{"formula": "PbZnSn2SeS3", "sg": "Cm", "xc": "PET-OMat-S (machine-learned potential)", "remark": "doubtful: it relaxed to a cell whose proportions differ from the given one's by over 8%", "volume per atom [Å³/atom]": 27.2}
{"formula": "rhombohedral SrZrF6", "sg": "R-3, no. 148", "xc": "DFT (PBEsol)", "volume per atom [Å³/atom]": 21.5}